Calculated properties

| compound | symmetry | system | method | remark | result | experimental value |
|---|---|---|---|---|---|---|
| Ru11Pt | #25 | - | PET-OMat-S (machine-learned potential) | - | V/N 13.9 Å^3/atom | - |
| TiSnS3Te | #156 | - | PBE+D3(BJ) | - | calculated band gap Eg 0.00 eV | - |
| rhombohedral bismuth(III) selenide | #166 | - | LDA | doubtful: the gap is so narrow that the bands may be crossed or inverted | calculated band gap Eg 0.04 eV | band gap 0.3 eV (rhombohedral, single crystal) |
| EuSnN2 | #156 | -0.8% biaxial strain in the (0001) plane | r2SCAN | - | average Fermi velocity 1.441 10⁵ m/s; maximum site-projected spin moment 6.284 μ_B | - |
| NbSiC2 | #156 | P3m1 order with 25% unlike pairs | PBE | - | density of states within about 0.4 eV of the Fermi energy 0.293 states/eV per atom; total-energy difference E − E(ordered P63mc) -102.7 meV/atom | - |
| ZnSiN2 (zinc silicon nitride) | #160 | - | PBEsol | - | electron band mass 0.22 m0 | - |
| TlAl2CSb | #99 | - | LDA | without LO-TO splitting | highest optical phonon frequency at Γ 662 cm-1 | - |
| BaPbO3 (barium plumbate) | #74 | +1% uniaxial strain along [100], other dimensions held | r2SCAN | doubtful | hole conductivity effective mass (directional harmonic mean) 0.638 m0 | - |
| SnCdO2 | P4mm | on the lattice of SnZnO2 | HSE06@PBE | - | calculated band gap Eg 0.99 eV | - |
| In2AlP2As | #156 | - | optB88-vdW | - | hole conductivity effective mass (directional harmonic mean) 0.112 m0 | - |
| RuFeNiAl | #216 | -1.6% uniaxial strain along [111] | MACE-MPA-0 (machine-learned potential) | - | V/N 12.7 Å^3/atom | - |
| zinc-blende gallium(III) arsenide | - | - | PBEsol | - | bulk elastic modulus 70 GPa | bulk modulus 75.4 GPa (zincblende) |